PBEsol ΔSCF on HSE06 geometries gives a Hf atom (bonded to 6 O at 1.99 to 2.71 Å; 2.2 Å from the defect's centre; 0.7 Å into the amorphous HfO2 from the interface) at an O vacancy (charge +2; 0.3 Å into the amorphous Al2O3 from the interface) in a stack of amorphous HfO<sub>2</sub> on an amorphous Al<sub>2</sub>O<sub>3</sub> substrate (remark: atoms' shifts narrowly missed their lab check; one small model of the interface; includes a wider rearrangement of the stack; atoms move off their sites; the defect has rebonded away from its first site; the frozen core made Hf's shifts 21% too large in test molecules) a core-hole screening contribution to the Hf 4f shift with respect to the same atom in the absence of the defect of -0.02 eV.